Simulation summary

PBEsol predicts that the band of the symmetric N-C stretch of CH3 bonded to N (mixed with the rock of CH3 bonded to N; 2 modes per cell) at the reacting site before the step O-Hf(C5H5)(NMe2)2* → O-HfH(C5H5)(NMe2)* + MeN=CH2 (earlier: HfCp(NMe2)3 binds at O-H and loses NMe2 as HNMe2) on alpha-cristobalite SiO2 (101) surface carrying 4.9 × 10¹⁴ single silanols/cm² (cell area 1.6 nm²) (remark: not checked against measurements; rough, from few k-points) has a sum of the two in-plane components of the infrared intensity per cell of 100 km/mol.
r²SCAN+rVV10 predicts that a single Co adatom on Ir(111) (remark: this method missed its lab check on metal adatoms) has an E_ads (vs. isolated atom, negative = bound) of -4.080 eV.
rev-vdW-DF2 gives the reaction CH3NC(CH3)(O)NCH3* + O* → CH3NC(CH3)(O)NCH2* + OH* on the Co(0001) surface (remark: this method missed its lab check) an activation energy E_a (reference: reactants adsorbed separately) of 1.26 eV.
HSE06-D3(BJ)//r²SCAN+rVV10 predicts that the reaction CH3* + H* → CH4(g) (recombinative desorption) at the two atoms of one dimer (Ge-CH3 and Ge-H) on otherwise hydrogen-terminated Ge(001) 2x1 surface (2.56 nm² surface cell) (remark: r2SCAN+rVV10 missed its lab check on barriers) has an activation energy of 2.45 eV and a ΔE‡_rev (adsorbed products) of 1.61 eV.
B3LYP-D4/C-PCM predicts that the first intermediate in the aqueous cleavage of the Ge-O bond of Ge(OH)F2-OGe(OH)3 (a cluster model of GeO2) by H2O2 (keeping its O-O bond) (3 further explicit waters, etchant at 1 mol/L, associative path; at this point: adduct) has a distance between the central Ge and the leaving O of 1.770 angstrom.
B3LYP-D4/C-PCM predicts that the reaction in which HF2⁻, accompanied by NH4⁺, splits the Si–N bond of the silicon nitride model fragment Si(NHSiH3)2(OH)-NHSiH3 in an aqueous medium (reactants plus 3 explicit H2O, preformed etchant complex conc. 1 M, associative mechanism) (remark: this method missed its lab check; ωB97M-V's Si-N barriers are far below those from measured etch rates) has a free energy rise between the two structures that determine the ωB97M-V barrier (25 °C) of 63.2 kJ/mol.
LAK on r²SCAN geometries predicts that the P42/mnm phase of SnO2 containing 1.1×10²¹ hydrogen atoms per cm³ in place of 2.08% of its oxygen atoms (periodic dopants in the neutral charge state, lattice vectors of the r2SCAN-relaxed undoped host, spin-orbit effects omitted) (remark: the same calculation in HSE06 missed its lab check) has a calculated bandgap shift of the undoped host with the same number of added electrons and a uniform compensating background of -0.002 eV, a shift of the absorption edge to higher energy in the dopant-free host with the same number of extra electrons in jellium of 1.446 eV, a Drude effective mass of the pure host with as many conduction electrons on a homogeneous positive background of 0.407 m0 and an unscreened ω_p of the jellium-compensated pristine host at equal electron concentration of 1.97 eV.
LAK on r²SCAN geometries predicts that a Zn atom (bonded to 5 O; 3.75 Å from the defect) at an O vacancy (charge +2; the missing O was bonded to 2 In, 1 Ga and 1 Zn; nearest metals Ga at 2.2 Å, In at 2.3 Å, In at 2.6 Å, Zn at 3.7 Å and Zn at 3.7 Å) in low-density amorphous InGaZnO4 (5.53 g/cm³) (remark: such values missed their lab check; a learned potential made the glass; includes a lasting rearrangement of the glass; the sign means little, as η is near 1) has a C_Q (e²qQ/h) of ⁶⁷Zn of -18.7 MHz.
HSE06 + one-dimensional multiphonon theory gives Os on Zr's site in monoclinic ZrO2 (space group P21/c) (net spin 1 μB at charge -1 and 0 μB at charge -2) (remark: the carrier changes its orbital on the way; such values missed their lab check badly, and real capture can be far faster) a direct nonradiative multiphonon electron capture cross section at T = 300 K, initial charge state -1 of 1.8e-16 cm², a direct nonradiative multiphonon electron capture cross section at T = 150 K, initial charge state -1 of 5.7e-17 cm², a direct nonradiative multiphonon electron capture cross section at T = 450 K, initial charge state -1 of 2.8e-16 cm², a C_n (300 K, direct multiphonon capture, defect charge q = -1 before capture) of 1.2e-09 cm³/s and an apparent activation energy for thermally activated electron capture, from σ_n(T) near 300 K, capture at charge -1 of 0.03 eV.
RPBE//rev-vdW-DF2 gives O2 adsorbed on Rh(211) precovered with 16.9 O per nm² (1.07 nm² cell) (remark: the same calculation in rev-vdW-DF2 missed its lab check on clean surfaces; the surface itself rearranges; the layer rearranges into a higher form than its reference, and a lower one may exist; an adsorbed state may be short-lived; it may split as it lands; the layer has a lower arrangement that the search missed; may include a further rebuilding of the surface; the layer is metastable) a change in adsorption energy relative to the clean surface (positive = weaker binding) of 1.69 eV.
r2SCAN gives a Ga atom (bonded to 5 O; 3.55 Å from the defect) at interstitial H (charge -1; as H on metal; nearest metals Ga at 1.6 Å, Ga at 1.7 Å, Ga at 2.9 Å, Ga at 3.1 Å and Ga at 3.2 Å) in amorphous In-Ga-Zn oxide (In:Ga:Zn = 1:4:1) (remark: not checked against measurements; a learned potential made the glass; usually not the lowest form at this charge; without the cell's charged background, about 0.2 eV higher per unit of positive charge; with the core hole its sign may differ) an initial-state Ga 1s core-level binding energy shift relative to the Ga average in the defect-free film of -0.16 eV and a Ga 1s binding energy shift without final-state effects, relative to the same atom in the absence of the defect of 0.08 eV.
LDA predicts that antipolar orthorhombic (Pbca) Hf0.5Zr0.5O2 with Yb on 12.5% of the cation sites and compensating vacancies on 3.12% of the O sites (stress-free, one quasi-random Hf14Zr14Yb4O62 cell) (remark: not checked against measurements) has an energy relative to the polar orthorhombic Pca2_1 phase of -0.3 meV per formula unit.
rev-vdW-DF2 predicts that N absorbed interstitially just beneath the NiSi(111) surface with Ni/Si termination (axes b < a < c, the most weakly bound atom of an adsorbed layer of 5.2 N atoms/nm² (4 per cell), with the others left on the surface, most stable site 2.15 to 4.3 Å deep) (remark: this method missed its lab check on pure metals; the layer reconstructs the surface, and other reconstructions may be lower) has an energy relative to adsorbed N of 2.23 eV.
PBE0-D3(BJ)//ωB97X-D3(BJ) gives the gas-phase reaction Si(CH3)3(N(CH3)2) + SiH3OH → Si(CH3)3(OSiH3) + HN(CH3)2 (second reactant: a molecular model of a lone silanol, in its smallest model; surface modeled: silica) (remark: not checked against measurements) an activation enthalpy at 298 K relative to the separated reactants on the singlet surface of 39.7 kJ/mol.
ωB97X-D3(BJ) predicts that gaseous SiCl3Br⁺ (doublet, cation of: bromotrichlorosilane) has a maximum Cl-Si-Cl angle of 117 °.
transition-state theory on rev-vdW-DF2//r²SCAN+rVV10 gives isopropoxodimethylaluminium adsorbed on a full inhibitor layer of acetylacetone (enol) (bound by Hacac → C5H7O2* + ½ H2; 2.7 per nm²), less one molecule per cell, on W(110) (clean surface) (1.48 nm² surface unit cell, gas-phase pressure of 10 Pa) (remark: not checked against measurements; with estimated vibrations) a log₁₀ of the equilibrium fractional surface coverage of the undissociated molecule at 250 °C, reactions excluded of 0.0.
r²SCAN-D4//ωB97X-D3(BJ) predicts that gaseous Mo(PMe3)2 (name: bis(trimethylphosphine)molybdenum) (remark: not checked against measurements) has an ionisation energy (vertical) of 3.77 eV and an adiabatic ionisation energy of 3.70 eV.
HSE06 predicts that interstitial H atom in the vicinity of the a-SiO2/a-InGaZnO4 interface (1.9 Å into the amorphous InGaZnO4 from interface 2, bonded to 1 O at charge +1, bonded to 1 O at charge -1, Fermi level at the VBM of amorphous InGaZnO4, against H2 molecules) (remark: one site in one model; the H stays a proton, with its electrons on the stack's own atoms; not checked against measurements) has a defect formation energy E_f for q = 0 of 1.31 eV and a defect formation energy E_f for q = -1 of 3.46 eV.
PBE0-D3(BJ) predicts that the gas-phase reaction SiI3OH → SiI2O + HI has a magnitude of the imaginary frequency at the transition state of 148 1/cm, a stretched Si-I bond length in the TS geometry (bond breaking) of 3.255 angstrom, a stretched O-H bond length in the TS geometry (bond breaking) of 1.752 angstrom and a forming I-H bond distance at the TS of 1.671 angstrom.
r²SCAN on r²SCAN+rVV10 geometries gives a surface O atom (bonded to H and Hf, and to Al of the adsorbate; donating an H bond to O; 1.1 Å below the adsorbate-free surface's top heavy atom) beside intact adsorbed AlMe2Cl on amorphous HfO2 with 6.7 OH groups/nm² (coverage 0.84 × 10¹⁴ cm⁻²) (remark: one small patch, and a learned potential made the glass) a ground-state q_Bader(O) of -1.56 e and a q_Bader(O) with the core hole (hole charge included) of -0.95 e.
PBEsol + non-self-consistent spin-orbit coupling on rescaled r²SCAN geometries gives a free-standing 1.18 nm thick (001) film of NbAs (space group I41md) (8 atomic layers, unlike faces with the top one Nb-terminated, with 8.3 O atoms/nm² adsorbed in an ordered layer on the top face, 300 K, current along the less conductive in-plane <100> axis) (remark: not checked against measurements) a ballistic conductance per unit width of 4.99 G₀/nm, a Sharvin conductance per unit area of 0.331 ×10¹⁵ S/m², a bulk-normalized ballistic conductance per area of 7.13 and a conductivity normalised by its bulk value at the same constant τ of 6.57.
LDA predicts that wurtzite Al0.75Sc0.25N with La on 16.7% of the cation sites ((0001) film at +1% biaxial strain, one quasi-random Al28Sc12La8N48 cell, uniform polarization reversal through the layered hexagonal structure) (remark: the same calculation in r2SCAN+rVV10 missed its lab check; real films switch at far lower fields) has an E_c (intrinsic, max. path slope, forward) of 21.5 MV/cm and an intrinsic coercive field from the maximum slope of the switching path, backward of 28.8 MV/cm.
RPBE//r²SCAN+rVV10 predicts that the reaction Si2H6(g) → Si2H5* + H* (dissociative adsorption; Si2H5 goes to the Ge atom and H to the Si atom) at two bonded surface atoms (bare Si and bare Ge) on otherwise H-covered Si(110) (1.25 nm² cell) (remark: r2SCAN+rVV10 missed its lab check on barriers) has an activation energy with respect to the adsorbed reactant of 0.39 eV, a relative energy of the transition state (zero = separated reactants) of 0.62 eV, a reverse reaction barrier of 1.81 eV and an overall energy barrier (largest rise from any state to a later one) of 0.62 eV.
PBEsol on HSE06 geometries predicts that In-site Ca (CaIn) in bixbyite In2O3 (space group Ia-3, cubic) (charge +1, spin 1, on the In site with 6 O at a mean 2.18 Å, about Ci symmetry, nucleus: In with 5 O at 2.08 to 2.21 Å, 2.55 Å from the atom with the most spin, mean of 2 alike) (remark: a lower, rearranged state exists; the isotropic part lacks core polarization) has an isotropic hyperfine coupling constant a_iso for ¹¹⁵In of -59.3 MHz and an axial hyperfine parameter b for indium-115 (with A∥ = a + 2b) of -0.79 MHz.
rev-vdW-DF2//r²SCAN+rVV10 predicts that dicarbonyl(cyclopentadienyl)(ethyl)ruthenium adsorbed on Ru(0001) (clean surface) (1.01 nm² supercell) (remark: this method missed its lab check on desorption) has an energy of molecular adsorption, with negative values meaning bound of -2.72 eV.
r²SCAN with spin–orbit coupling gives NiAs-type RhBi (space group P6_3/mmc, hexagonal) (after r2SCAN structural relaxation) (remark: the lattice has imaginary phonons at 295 K in one or more functionals) a resistivity–mean free path product for transport along a, constant-λ approximation of 9.08 ×10⁻¹⁶ Ω m², a resistivity–mean free path product for transport along c, constant-λ approximation of 12.6 ×10⁻¹⁶ Ω m² and a ρλ product (constant mean free path, from the direction-averaged conductivity) of 10.0 ×10⁻¹⁶ Ω m².
LAK ΔSCF on r²SCAN geometries predicts that a Zn atom (with a share of the trapped electrons; neighbours O at 1.99, 2.00 and 2.00 Å; nearest metal In at 2.59 Å; 4.65 Å from the defect) at interstitial H (charge -1; as a hydroxyl; nearest metals Zn at 2.4 Å, Zn at 2.7 Å, In at 2.7 Å, In at 2.7 Å and In at 2.8 Å) in amorphous In-Ga-Zn-O (In:Ga:Zn = 1:3:6) (remark: not checked against measurements; a learned potential made the glass; metals trap two of the electrons, and in HSE06 such forms are almost never as stable as charge +1; includes a lasting rearrangement of the glass; without the cell's charged background, about 0.2 eV higher per unit of positive charge) has a Zn 2p core-level binding energy shift relative to the Zn average in the defect-free film of 0.01 eV.
r²SCAN+rVV10//rev-vdW-DF2 gives CH3NH* dissociation into CH3* and NH* on Mo(321) (remark: the same calculation in rev-vdW-DF2 missed its lab check) an activation barrier relative to the adsorbed reactant of 1.61 eV.
harmonic transition-state theory on rev-vdW-DF2 predicts that CHC(O)CF2O(ads) → CHC(O)CFO(ads) + F(ads) on the Cu(111) surface (remark: this method missed its lab check on barriers) has a log10 of the forward rate constant in s⁻¹ at 200 °C of 11.2, a log10 of the forward rate constant in s⁻¹ at 300 °C of 11.5, a log10 of the forward rate constant in s⁻¹ at 400 °C of 11.7 and a log₁₀(k_−1/s⁻¹), reverse step, per site with θ = 1 for each reacting adsorbate, T = 300 °C of 5.7.
HSE06 gives CaBe2Ge2-type SrPd2Sb2 (after r2SCAN structural relaxation) a resistivity–mean free path product for transport along a, constant-λ approximation of 14.2 ×10⁻¹⁶ Ω m², a resistivity–mean free path product for transport along c, constant-λ approximation of 52.7 ×10⁻¹⁶ Ω m² and a ρλ product (constant mean free path, from the direction-averaged conductivity) of 18.8 ×10⁻¹⁶ Ω m².
HSE06 on r²SCAN geometries predicts that an O atom (bonded to 2 In and 1 Ga at 1.84 to 2.19 Å) in amorphous In-Ga-Zn-O (In:Ga:Zn = 1:3:2) (pristine, quenched model 4) (remark: such values missed their lab check; a learned potential made the glass) has a ¹⁷O quadrupolar coupling constant C_Q of 5.28 MHz.
r²SCAN+rVV10 predicts that H/Si(111), coverage 10.4 H nm⁻², adsorbed on the clean 2×2 adatom/rest-atom reconstruction (1.53 nm² surface cell) (remark: a rebuilt layer, which a real surface needn't reach) has a broken back-bond count per simulation cell of 9.